Computed values

Si-site Hf near the boundary between SiO2 and polar-face 4H-SiC, 2.5 Å into the amorphous SiO2 from interface 2, the C face, (000-1), of 4H-SiC against SiO2, at a site bonded to 1 C + 3 O by HSE06 hybrid DFT (remark: one site in one model; a metastable level; includes a wider rearrangement of the stack; its rebonding leaves an atom further out short of a bond; this method missed its lab check; includes rebonding) → optical charge-transition level from charge 0 to -1, relative to the 4H-SiC VBM 3.84 eV, Franck-Condon relaxation energy in charge state -1 after the vertical transition from 0 2.52 eV, ΔQ = (Σ mi ΔR_i²)^½ between charge states 0 and -1 5.6 amu^½ Å